Computed values

Calculations on Nb2W3B2 [C2/m] with DFT (r2SCAN) yield a 400–700 nm absorption cross section per volume of a sphere in water in the small-particle limit of 11 μm²/μm³ and a 700–1350 nm absorption cross section per volume of a sphere in water in the small-particle limit of 3.8 μm²/μm³.
With DFT (r2SCAN), we obtain for tetragonal intermetallic Ti₂TaZn [P4/mmm] a 400–700 nm absorption cross section per volume of a sphere in water in the small-particle limit of 13 μm²/μm³ and a 700–1350 nm absorption cross section per volume of a sphere in water in the small-particle limit of 4.5 μm²/μm³.
Calculations on tetragonal intermetallic BaNiSn₃ [I4mm] with DFT (r2SCAN) yield a 400–700 nm absorption cross section per volume of a sphere in water in the small-particle limit of 16 μm²/μm³ and a 700–1350 nm absorption cross section per volume of a sphere in water in the small-particle limit of 5.0 μm²/μm³.
With DFT (r2SCAN), we obtain for full-Heusler Fe₂GaV a 400–700 nm absorption cross section per volume of a sphere in water in the small-particle limit of 10 μm²/μm³ and a 700–1350 nm absorption cross section per volume of a sphere in water in the small-particle limit of 4.1 μm²/μm³.
With DFT (r2SCAN), we obtain for tetragonal AlCo₂Ir₂V₂Zn [P4̄m2] a 400–700 nm absorption cross section per volume of a sphere in water in the small-particle limit of 8.1 μm²/μm³ and a 700–1350 nm absorption cross section per volume of a sphere in water in the small-particle limit of 3.1 μm²/μm³.
Calculations on tetragonal intermetallic MgV₂Ni₉ [P4/mmm] with DFT (r2SCAN) yield a 400–700 nm absorption cross section per volume of a sphere in water in the small-particle limit of 8.8 μm²/μm³ and a 700–1350 nm absorption cross section per volume of a sphere in water in the small-particle limit of 2.1 μm²/μm³.
With DFT (r2SCAN), we obtain for tetragonal scandium zirconium aluminum nitride Sc₂ZrAlN [P4/mmm] a 400–700 nm absorption cross section per volume of a sphere in water in the small-particle limit of 12 μm²/μm³ and a 700–1350 nm absorption cross section per volume of a sphere in water in the small-particle limit of 3.8 μm²/μm³.
Calculations on orthorhombic yttrium nickel zinc silicide Y₂NiZnSi₂ [Pmm2] with DFT (r2SCAN) yield a 400–700 nm absorption cross section per volume of a sphere in water in the small-particle limit of 24 μm²/μm³ and a 700–1350 nm absorption cross section per volume of a sphere in water in the small-particle limit of 5.4 μm²/μm³.